## one tungsten adatom on a 1×1 commensurate tantalum overlayer two atomic layers thick on Mo(110)
r2SCAN+rVV10 results
remark: the added element's arrangement is assumed
d_min(adatom–Ta) at the lowest-energy adsorption site: 2.50 angstrom
height h at the preferred adsorption site, above the top atom of the clean surface: 1.77 angstrom
QTAIM (Bader) charge at the minimum-energy site: -0.57 e
magnitude of the Hirshfeld atomic spin population N↑ − N↓ of the adatom at the minimum-energy site: 0.00 μB

## zinc-blende ZnS (space group F4̄3m, #216), Cr_Zn center, total magnetic moment 4 μB for q = 0 and 5 μB for q = -1
HISS results
remark: such barriers missed their lab check, and real ones can be far lower
Eb,n (classical, CC diagram, q = 0 before capture): 0.24 eV
Marcus barrier for conduction-band electron capture by the 0 charge state: 0.25 eV

## a-In–Ga–Zn–O with cation ratio In:Ga:Zn = 1:3:2, O atom (bonded to 2 Ga and 1 Zn; 2.89 Å from the defect) at an O vacancy with one H 3.8 Å away (charge -1; as H on metal; the missing O was bonded to 3 Ga; the metals nearest to the vacant site are Ga at 1.4 Å, In at 2.1 Å, Zn at 2.4 Å, Ga at 3.3 Å and Ga at 3.4 Å)
LAK on r2SCAN geometries results
remark: such values missed their lab check; a learned potential made the glass; metals trap two of the electrons, and in HSE06 such forms are almost never as stable as charge +1
¹⁷O quadrupole coupling C_Q (eQV_zz/h): 4.71 MHz

## OH-covered SiO₂ (101) surface (α-cristobalite model) with 4.9 (Si-O)3Si-OH groups per nm², etch step (*O)3Si(OH) + HF(g) + H2O(g) → (*O)3SiF + H2O(g) + H2O(g) (HF replacing OH, with H2O as the proton's relay), 1.63 nm² supercell
ωB97M-V//r2SCAN+rVV10 with a CCSD(T) cluster correction results
remark: r2SCAN+rVV10 missed its lab check on barriers; a lower path may exist
ΔE‡ relative to the adsorbed state: 1.08 eV
ETS relative to the separated reactants: -0.12 eV
Ea,rev (from the adsorbed products): 1.26 eV
overall energy barrier, desorption included (largest energy rise from any state to any later state): 1.15 eV

## HN(CH₃)₂ adsorbate on a Ni/Si-terminated NiSi(010) slab (bulk axes b < a < c)
RPBE//rev-vdW-DF2 results
remark: the same calculation in rev-vdW-DF2 missed its lab check
adsorption energy (negative values indicate binding): -0.55 eV
formation energy taking CH₄(g), NH₃(g) and H₂(g) as reference states: 1.64 eV

## bare WC(0001), ending in W, ordered monolayer of the thiol C8H18S (R-SH → RS* + ½ H2, R = octyl), 5.47 molecules per nm², 2 per cell
optB88-vdW on rev-vdW-DF2 geometries results
remark: not checked against measurements
SAM formation energy per molecule vs the unfunctionalized surface and gas-phase precursor (negative if exothermic): -2.99 eV

## amorphous Ga-Zn oxide (Ga:Zn = 5:1), O atom (bonded to 2 Ga and 1 Zn at 1.80 to 2.10 Å), defect-free, quenched sample 7
r²SCAN results
remark: such values missed their lab check; a learned potential made the glass
¹⁷O quadrupole coupling C_Q (eQV_zz/h): 5.18 MHz
electric field gradient asymmetry parameter: 0.28

## reactant complex of the gas-phase protolysis Cu(dmap)2 + (CH3)2NNH2 → Cu(CH3N(CH3)NH)(dmap) + Hdmap, doublet; Hdmap: 1-dimethylamino-2-propanol, dmap: 1-dimethylamino-2-propoxide
ωB97M-V//ωB97X-D3(BJ) results
remark: not checked against measurements
ΔH(298 K) relative to separated reactants: -53.2 kJ/mol

## rutile SnO₂, migration of the Ge_Sn–V_Sn pair, path: the lowest for long-range travel, charge -4
GGA-PBEsol results
remark: depends on the cell's size; not checked against measurements
E_mig: 2.60 eV

## reaction AlCpCl* → AlCl* + (Cp)* on Al-terminated D023-ZrAl3(110)
r2SCAN+rVV10//rev-vdW-DF2 results
remark: the same calculation in rev-vdW-DF2 missed its lab check
activation barrier relative to the adsorbed reactant: 0.36 eV

## gaseous OsMe2, name: dimethylosmium
binary-encounter-Bethe (BEB) theory on G0W0 levels//ωB97X-D3(BJ) results
remark: not checked against measurements
total electron-impact ionization cross section at 8 eV: 0.181 Å²
total electron-impact ionization cross section at 10 eV: 1.12 Å²
total electron-impact ionization cross section at 12 eV: 2.27 Å²
total electron-impact ionization cross section at 15 eV: 4.24 Å²
total electron-impact ionization cross section at 20 eV: 7.60 Å²
total electron-impact ionization cross section at 30 eV: 11.7 Å²

## amorphous-phase TiSi₂O₆, reaction Si-O + NH3 → Si-NH2 + H-O of one molecule with one Si-O bond, single typical site: bond length 1.63 Å, Si under attack with 4 O neighbors, departing O with 2 Si neighbors and a bond angle of 126°
r2SCAN+rVV10 results
remark: barely checked against measurements; a learned potential made the glass; other bonds change too; probably about 0.2 eV too low, to judge by coupled cluster on molecules; the search is unsure in glasses with a metal; includes the molecule's move from another atom, where it may react more easily
activation energy Ea from the lowest-energy pre-reaction state at the bond: 2.35 eV

## Ga3AlP4 (space group P-43m), Ca on Ga's site, an ordered alloy
DD-RSH-CAM results
remark: this method missed its lab check
ε(-/0) − Ev: 0.38 eV
Ec − ε(-/0): 1.99 eV

## amorphous indium gallium oxide with an atomic In:Ga ratio of 1:5, O atom (bonded to 3 Ga; 2.70 Å from the defect) at an O vacancy holding one H (charge -1; as H on metal; the missing O was bonded to 1 In and 2 Ga; nearest metals Ga at 1.4 Å, Ga at 1.6 Å, In at 2.4 Å, Ga at 2.8 Å and Ga at 3.4 Å)
LAK on r2SCAN geometries results
remark: such values missed their lab check; a learned potential made the glass; metals trap two of the electrons, and in HSE06 such forms are almost never as stable as charge +1
¹⁷O quadrupole coupling C_Q (eQV_zz/h): 5.57 MHz

## amorphous-phase HfSiO₄, reaction Si-O + HBr → Si-Br + H-O of one molecule with one Si-O bond, pre-reaction complex at a representative 1.62 Å Si–O bond, attacked Si coordinated by 4 O, leaving O by 2 Si at 138° to that bond
r2SCAN+rVV10 results
remark: a learned potential made the glass
q_Bader(attacked Si): 3.26 e
Bader charge of the leaving oxygen: -1.64 e
Bader charge on the Br atom of the molecule: -0.13 e
Bader charge q(H) of the transferred atom: 0.16 e

## heavily doped BP (F-43m) with 1.56% substitution of B by Si ([Si] = 6.7×10²⁰ cm⁻³), without spin-orbit coupling, periodic arrangement of neutral dopant atoms, undoped bulk r2SCAN cell dimensions
LAK on r2SCAN geometries results
remark: the same calculation in HSE06 missed its lab check
optical effective mass of the undoped host in the rigid-band approximation at the same electron concentration: 0.378 m₀
unscreened plasma energy of the undoped host in the rigid-band approximation at the same electron concentration: 1.56 eV